Simulation summary

[r2SCAN+rVV10] one O2 molecule on free-standing graphene with a six-atom hole (one ring) whose 6 rim atoms are replaced by O, in its physisorption well on the way in: max. atomic displacement (sheet) = 0.01 Å, total spin moment Ms = 2 μB